amorphous In-Ga-Zn oxide (In:Ga:Zn = 2:1:1), Ga atom (with a share of the trapped electrons; neighbours O at 1.85, 1.94 and 2.01 Å; nearest metal Ga at 2.64 Å; 1.59 Å from the defect) at an O vacancy (charge 0; the missing O was bonded to 1 In and 2 Ga; nearest metals Ga at 1.6 Å, Ga at 1.6 Å, In at 2.1 Å, Zn at 3.2 Å and In at 3.2 Å) | HSE06 on r²SCAN geometries (remark: such values missed their lab check; a learned potential made the glass) | nuclear quadrupole coupling constant C_Q of ⁷¹Ga -20.6 MHz | asymmetry parameter of the nuclear quadrupole interaction 0.80
HfO2(-111) (monoclinic, chlorinated surface, 9.2 Cl/nm²), reaction Hf* + Cl* + H2(g) → HfH* + HCl(g) at a top Hf atom (originally bonded to 4 O and 3 Cl), in-plane supercell area: 1.31 nm2 | ωB97M-V//r²SCAN+rVV10 (remark: not checked against measurements; includes the strain of a crowded layer; may include a rearrangement of the surface) | reaction energy of the ligand's uptake 0.70 eV
bare TiN(100) slab, reaction [C4H7O]* + Mo(cht)(CO)3 → [C4H7O]Mo(cht)(CO)2* + CO (Mo(cht)(CO)3 = tricarbonyl(cycloheptatriene)molybdenum) at a full inhibitor layer of butanal (bound by butanal → C4H7O* + ½ H2; 5.6 per nm²), at a gas pressure of 10 Pa, in a 1.78 nm² simulation cell | transition-state theory on rev-vdW-DF2//r²SCAN+rVV10 (remark: not checked against measurements; a spectator ligand has slipped on or left its metal; its electronic state is in doubt; with estimated vibrations) | log10(r_net / s⁻¹) per site at 150 °C, competing reactions neglected -36.5 | log10(r_net / s⁻¹) per site at 250 °C, competing reactions neglected -30.2 | log10(r_net / s⁻¹) per site at 350 °C, competing reactions neglected -25.8
elementary step SiHI2* + * → SiI2* + H* on tetragonal WSi2(112) with Si termination | optB88-vdW//rev-vdW-DF2 (remark: the same calculation in rev-vdW-DF2 missed its lab check; no saddle, as the path falls straight to the products) | Ea along the proposed path (from the adsorbed reactant) 0.38 eV